tetragonal HfAsBi (#129) by HSE → volume per atom 24 A^3/atom
CaAl2C2 (P-3m1), at 4 GPa by DFT-LDA → volume per atom 12 A^3/atom
ScInSb2Te6 (Imm2) by SevenNet-l3i5 (machine-learned potential) → volume per atom 32 A^3/atom
Rb2LiAgThO4 (Cm) by SG4 → volume per atom 17 A^3/atom
tetragonal Sc₂Zr₂Cu (#139) by r²SCAN → volume per atom 21 A^3/atom
monoclinic Mg₂TiO₄ (#12) by PBEsol+U → volume per atom 12 A^3/atom
Mg2ZnNi (P4/mmm) by PET-OMat-S (machine-learned potential) → volume per atom 16 A^3/atom
triclinic NbS₂F₂ (#2), external pressure of 2 GPa by rVV10 → volume per atom 16 A^3/atom
Al3InN4 (P-43m) by PET-MAD-S 1.6 (machine-learned potential) → volume per atom 12 A^3/atom
trigonal Ge₆SiC (#156), -0.75% equibiaxial strain in (0001) by GFN1-xTB (tight binding) → volume per atom 21 A^3/atom
rhombohedral Nb₃W₂ (#166) by r²SCAN → volume per atom 17 A^3/atom
rhombohedral MgCd₂Zn₃O₆ (#146) by DFT-LDA → volume per atom 13 A^3/atom